formula	space group	system	theory	remark	result
Co1 Cu1 Ti2	Fm-3m, #225	(110) facet, 6.3 Å thick layer	PBEsol	-	density of states N(E) averaged over approximately EF ± 0.2 eV 1.089 states/eV per atom
D019 Ti3In	-	Si_{In}, 1/6 substitution	LDA	-	density of states N(E) averaged over approximately EF ± 0.4 eV 1.232 states/eV per atom
Ba1 In3 Pt1	P4/nmm, #129	(100) facet, 4.8 Å thick layer	r²SCAN+SOC	doubtful	density of states N(E) averaged over approximately EF ± 0.2 eV 0.532 states/eV per atom
Mg1 Ni1 Pd1 Sc1	F-43m, #216	V_{Ni} (q = 0), supercell of 32 atoms	r2SCAN	-	average outward relaxation of the first-neighbor shell around the defect 0.001 Å; max. displacement of host atoms 0.040 Å
MgSe	P42/mnm	P substituting for Se, 1 in 16	optB88-vdW	-	net magnetic moment of the simulation cell (spin only) 0.998 μB; maximum local spin moment 0.299 μB
ordered Ga0.25Al0.75Sb	Amm2, #38	-	r2SCAN	-	a-axis length 4.367 Å; lattice constant b 8.730 Å; lattice parameter c 12.33 Å
Mo1 O2	Fm-3m, #225	(311) facet, 8.9 Å thick layer	r²SCAN+D3(BJ)-ATM	-	net magnetic moment μ 0.67 μ_B/atom
MoIr2	-	(001) film, about 11 Å thick ({0001} on the underlying hexagonal axes)	HSE06	-	computed Eg 0.00 eV
Y2HfRh2	P4/mbm	neutral Rh vacancy, 30-atom cell, from the pure elements	MACE-MPA-0 (machine-learned potential)	-	formation energy 2.22 eV
Au8 In3	C2/m, #12	V_{Au} (q = 0) (site 4 of 4), supercell of 33 atoms	r2SCAN	-	average outward relaxation of the first-neighbor shell around the defect -0.080 Å; max. displacement of host atoms 0.150 Å
Bi1 Cu4 Sn3	Pmm2, #25	Cd_{Bi}, 1/4 substitution	r2SCAN	-	density of states N(E) averaged over approximately EF ± 0.4 eV 0.322 states/eV per atom
Ga2 La1 Ni1 Ru1	P4/nmm, #129	-	PBEsol+DMFT	-	largest long-lived d-shell local moment in the paramagnetic state 0.074 μB; highest instantaneous on-site magnetic moment of the d electrons 1.476 μB
Ta2Nb	I4/mmm	neutral Nb vacancy, 27-atom cell, Nb-rich	SevenNet-l3i5 (machine-learned potential)	-	formation energy 2.89 eV
Cd1 Cu1 Ga1 S3	Cm, #8	(010) facet, 3.8 Å thick layer	LDA	-	VBM depth below vacuum 5.48 eV
Ge4 Mo3 Si4 Ta1	Pm, #6	-	TM	-	density of states N(E) averaged over approximately EF ± 0.4 eV 0.215 states/eV per atom
Br2 K2 O1 Rb2	I4/mmm, #139	-	r²SCAN+D4	-	atomic volume 32.8 Å³ per atom
Cd5 Pb1 S2 Se4	Cm, #8	-	HSE06	-	computed widest band gap in the vicinity of the Fermi level 1.490 eV; computed gap between the highest occupied and lowest unoccupied levels 1.490 eV
Mg2PbS3	P-3m1	(11-20) surface, 7.6 Å film	HSE06	-	computed Eg 2.43 eV
ordered In0.4Al0.6Sb	Imm2, #44	(010) facet, 11.1 Å thick layer	HSE06	-	surface formation energy 0.46 J/m²
Cr3 Si2 Ti3	R32, #155	-	WC	-	density of states N(E) averaged over approximately EF ± 0.4 eV 1.180 states/eV per atom
Zr2PtPdGa2	P-6m2	neutral Pt-on-Zr antisite, 36-atom cell	HISS	-	density of states N(E) averaged over approximately EF ± 0.4 eV 0.434 states/eV per atom
S5 Sc5 Se1	P-1, #2	-	HSE12s	-	density of states N(E) averaged over approximately EF ± 0.4 eV 0.307 states/eV per atom
NaRuBi2O6	P21/c	(001) surface, 12.0 Å film	HSE06	not the ground state	computed Eg 1.54 eV
Al3 Cu1 Fe2	P4/mmm, #123	-	SevenNet-0 (machine-learned potential)	-	atomic volume 12.1 Å³ per atom
Ba1 La4 N4 Se4 Sr3	P1, #1	-	PBEsol	-	mixing energy relative to BaLaNSe and SrLaNSe in the Pca21 structure 10.87 meV atom⁻¹
Li1 Rh1 Sn1 Zr1	F-43m, #216	V_{Rh} (q = 0), vs. pure elements, 32 atoms/cell	SOGGA11	doubtful: it includes the strain energy of another functional's geometry	formation energy 3.60 eV
H1 I2 Rb1	I4/mcm, #140	-	GW (G0W0@PBE)	-	computed Eg 5.62 eV
Ag2 Au3 In1	P-6m2, #187	(11-20) facet, 4.4 Å thick layer	PBEsol	doubtful	density of states N(E) averaged over approximately EF ± 0.2 eV 0.392 states/eV per atom
Ir1 O14 Rh1 Y6	C2, #5	-	PBEsol	-	mean separation ⟨d⟩ between iridium and its 6 closest neighbors 1.950 Å; mean separation ⟨d⟩ between rhodium and its 6 closest neighbors 1.970 Å
Ti4AlCN2	P63/mmc	-	PET-MAD-S 1.6 (machine-learned potential)	-	formation energy from the elements -1.44 eV per atom
TiPtSTe3	P3m1	neutral Te vacancy (site 2 of 3), 24-atom cell	r²SCAN+D3(BJ)	-	average outward relaxation of the first-neighbor shell around the defect 0.086 Å; max. displacement of host atoms 0.095 Å
S2 Se1 Zn3	P31m, #157	(10-10) facet, 17.3 Å thick layer	PBEsol	-	VBM depth below vacuum 5.86 eV